DFT results

Ca₂Au₃Zn [#25] by DFT (r2SCAN) → resistivity times mean free path along worst axis 18.6 ×10⁻¹⁶ Ω m²
Ta₆MoPd [#139] by DFT (r2SCAN) → resistivity times mean free path along worst axis 19.1 ×10⁻¹⁶ Ω m²
La5ZnTe4 [I4/m] by r²SCAN+rVV10 → resistivity times mean free path along worst axis 49.5 ×10⁻¹⁶ Ω m²
PtAuZn₆ [#166] by DFT (r2SCAN) → resistivity times mean free path along worst axis 10.2 ×10⁻¹⁶ Ω m²
SrPt₃Ag₂ [#191] by DFT (r2SCAN) → resistivity times mean free path along worst axis 22.5 ×10⁻¹⁶ Ω m²
CeAgAl₃ [#107] by DFT (r2SCAN) → resistivity times mean free path along worst axis 28.2 ×10⁻¹⁶ Ω m²
Ca₂NiPt₃Sb₄ [#115] by DFT (r2SCAN) → resistivity times mean free path along worst axis 25.8 ×10⁻¹⁶ Ω m²
Cu₂CoTe₃ [#12] by DFT (r2SCAN) → resistivity times mean free path along worst axis 72.2 ×10⁻¹⁶ Ω m²
LaNb₂N₃ [#71] by DFT (r2SCAN) → resistivity times mean free path along worst axis 20.5 ×10⁻¹⁶ Ω m²
CoIr [#141] by DFT (r2SCAN) → resistivity times mean free path along worst axis 7.51 ×10⁻¹⁶ Ω m², spin polarisation of current -29 %
Sr₅Pd₄ [#12] by DFT (r2SCAN) → resistivity times mean free path along worst axis 53.5 ×10⁻¹⁶ Ω m², spin polarisation of current -16 %
Fr₂EuF₄ [#139] by DFT (r2SCAN) → resistivity times mean free path along worst axis 235 ×10⁻¹⁶ Ω m², spin polarisation of current 8 %
TiTa2Ru3 [P4/mmm] by DFT (r2SCAN) → resistivity times mean free path along worst axis 10.2 ×10⁻¹⁶ Ω m²
BiSc₆O₁₂ [#148] by DFT (r2SCAN) → resistivity times mean free path along worst axis 91.3 ×10⁻¹⁶ Ω m², spin polarisation of current -98 %
La₂FeCoSi₂ [#115] by DFT (r2SCAN) → resistivity times mean free path along worst axis 32.9 ×10⁻¹⁶ Ω m², spin polarisation of current -4 %
Pt₂NiGe [#140] by DFT (r2SCAN) → resistivity times mean free path along worst axis 86.2 ×10⁻¹⁶ Ω m²
La₈P₃S₅ [#166] by r²SCAN+rVV10 → resistivity times mean free path along worst axis 19.4 ×10⁻¹⁶ Ω m²
Zr2Co2Al [Cmmm] by DFT (r2SCAN) → resistivity times mean free path along worst axis 57.2 ×10⁻¹⁶ Ω m²
Pd₂Bi [#63] by DFT (r2SCAN) → resistivity times mean free path along worst axis 18.5 ×10⁻¹⁶ Ω m²
Ti4SnGeN2 [P-6m2] by DFT (r2SCAN) → resistivity times mean free path along worst axis 29.8 ×10⁻¹⁶ Ω m²
V₄CrGa [#12] by DFT (r2SCAN) → resistivity times mean free path along worst axis 31.4 ×10⁻¹⁶ Ω m²
LaPt4Si [Cmcm] by DFT (r2SCAN) → resistivity times mean free path along worst axis 34.8 ×10⁻¹⁶ Ω m²
Sr3Ir2In3 [Cmcm] by DFT (r2SCAN) → resistivity times mean free path along worst axis 83.5 ×10⁻¹⁶ Ω m²
LuPdGa [#62] by DFT (r2SCAN) → resistivity times mean free path along worst axis 23.1 ×10⁻¹⁶ Ω m²
Ba₂NiIrGa₆ [#166] by DFT (r2SCAN) → resistivity times mean free path along worst axis 35.0 ×10⁻¹⁶ Ω m²
WNiP [#189] by DFT (r2SCAN) → resistivity times mean free path along worst axis 16.2 ×10⁻¹⁶ Ω m²
Hf₆TaIn₅ [#65] by DFT (r2SCAN) → resistivity times mean free path along worst axis 26.8 ×10⁻¹⁶ Ω m²
ScZr₂B₆ [#191] by DFT (r2SCAN) → resistivity times mean free path along worst axis 17.1 ×10⁻¹⁶ Ω m²
LaCoGa [#14] by DFT (r2SCAN) → resistivity times mean free path along worst axis 38.8 ×10⁻¹⁶ Ω m²
Ba₄Ag₃ [#166] by DFT (r2SCAN) → resistivity times mean free path along worst axis 24.5 ×10⁻¹⁶ Ω m²
Y₂ScAg₃ [#123] by DFT (r2SCAN) → resistivity times mean free path along worst axis 15.0 ×10⁻¹⁶ Ω m²
Y₃GaC [#74] by DFT (r2SCAN) → resistivity times mean free path along worst axis 190 ×10⁻¹⁶ Ω m²